First-principles data

[DFT (LDA)] anatase modification of TiO₂, film orientation: (112), biaxial strain: +3%, space group: C2/c, axes: ideal anatase cell with a ≤ b, single domain, fixed strain, 0 K (remark: the same calculation in r2SCAN+rVV10 missed its lab check): out-of-plane dielectric constant between fields of ±1 MV/cm = 43.2, induced polarization along the film normal at E = 1 MV/cm = 3.74 μC/cm2, out-of-plane Wst at 1 MV/cm = 1.87 J/cm³
[DFT-PBEsol] perovskite BaTiO₃ supercell of 8 formula units with 2 Ti replaced by Ga and 1 O removed, lowest arrangement found, stress-free, space group P4mm, pseudocubic axes a ≤ b ≤ c, single domain at 0 K and fixed strain (remark: the same calculation in r2SCAN+rVV10 missed its lab check; the cell is polar, so this may be a frozen ferroelectric's response): large-signal εr (E ∥ b, ±1 MV/cm) = 117, ΔPb from 0 to 1 MV/cm (E ∥ b) = 10.23 μC/cm2, energy stored per unit volume in a 1 MV/cm field parallel to b = 3.54 J/cm³
[r²SCAN+rVV10 with PBEsol's Born charges and ε∞] Ruddlesden-Popper Ba2SnO4, stress-free, space group I4/mmm, the ideal Ruddlesden-Popper cell's axes a ≤ b, single domain at 0 K and fixed strain (remark: not checked against measurements): large-signal εr (E ∥ b, ±1 MV/cm) = 19.2, ΔPb from 0 to 1 MV/cm (E ∥ b) = 1.61 μC/cm2, energy stored per unit volume in a 1 MV/cm field parallel to b = 0.80 J/cm³
[DFT-PBEsol] Ruddlesden-Popper Sr₄Ti₃O₁₀ with 2 Sr replaced by La and 2 Ti replaced by Al per 2 formula units, lowest arrangement found, stress-free, space group P1, the ideal Ruddlesden-Popper cell's axes a ≤ b, single domain at 0 K and fixed strain (remark: the same calculation in r2SCAN+rVV10 missed its lab check; functionals disagree on whether it's polar; the cell is polar, so this may be a frozen ferroelectric's response): large-signal εr (E ∥ b, ±1 MV/cm) = 55.1, electric-field-induced polarisation at 1 MV/cm along the stiffer of +b and −b = 4.79 μC/cm2, charged energy density for a b-axis field of 1 MV/cm with the dielectrically stiffer polarity = 2.36 J/cm³, induced polarisation along the b axis at 1 MV/cm (softer polarity) = 4.79 μC/cm2, dielectric energy density at 1 MV/cm applied in the more easily polarised sense of the b axis = 2.37 J/cm³